Calculated properties

At the r2SCAN level, La5NiGe2 [No. 55] shows a mean Bader atomic volume of lanthanum of 26.4 Å³, a mean Bader atomic volume of nickel of 28.2 Å³ and a mean Bader atomic volume of germanium of 35.5 Å³.
According to r²SCAN+rVV10, C6H4CuN6O2 [No. 11] has a mean Bader atomic volume of copper of 9.6 Å³, a mean Bader atomic volume of carbon of 8.6 Å³, a mean Bader atomic volume of oxygen of 16.7 Å³, a mean Bader atomic volume of nitrogen of 13.1 Å³ and a mean Bader atomic volume of hydrogen of 5.6 Å³.
According to r2SCAN, Eu3TaO6 [No. 148] has a mean Bader atomic volume of europium of 17.8 Å³, a mean Bader atomic volume of tantalum of 9.2 Å³ and a mean Bader atomic volume of oxygen of 15.4 Å³.
At the r²SCAN+U level, Ba2NdCu3O6 [P4/mmm] shows a mean Bader atomic volume of barium of 23.8 Å³, a mean Bader atomic volume of neodymium of 15.3 Å³, a mean Bader atomic volume of copper of 13.9 Å³ and a mean Bader atomic volume of oxygen of 12.7 Å³.
According to r2SCAN, Rb5NpO6 [C2/m] has a mean Bader atomic volume of rubidium of 26.2 Å³, a mean Bader atomic volume of neptunium of 13.4 Å³ and a mean Bader atomic volume of oxygen of 16.8 Å³.
At the r2SCAN level, double perovskite Gd2ZnTiO6 shows a mean Bader atomic volume of gadolinium of 14.0 Å³, a mean Bader atomic volume of zinc of 8.5 Å³, a mean Bader atomic volume of titanium of 6.7 Å³ and a mean Bader atomic volume of oxygen of 12.2 Å³.
At the r²SCAN+rVV10 level, Zn2TeSe [No. 160] shows a mean Bader atomic volume of zinc of 15.7 Å³, a mean Bader atomic volume of tellurium of 37.5 Å³ and a mean Bader atomic volume of selenium of 32.1 Å³.
According to r2SCAN, Ag15Al4Sn [No. 123] has a mean Bader atomic volume of silver of 18.2 Å³, a mean Bader atomic volume of aluminum of 12.1 Å³ and a mean Bader atomic volume of tin of 20.5 Å³.